DFT results

r²SCAN+rVV10//rev-vdW-DF2 run on the reaction Ru(C2H5)Cp(CO)2* → Ru(cyclo[CCHCHCHCH])(C2H5)(CO)2* + H* on Ru(0001) precovered with 3.1 C2H5 per nm², 1.59 nm² cell (remark: the same calculation in rev-vdW-DF2 missed its lab check on clean surfaces' barriers; any barrier to entering the layer is left out) finished: E_TS relative to the gas-phase reactant = -2.70 eV
RPBE//rev-vdW-DF2 run on decomposition of surface-bound HCOOH to surface-bound CHOH and O on Mo(110) with 2.7 coadsorbed CH2CHCH2 per nm², lateral cell area: 1.12 nm² (remark: any barrier to entering the layer is left out) finished: E_TS relative to the gas-phase reactant = 0.07 eV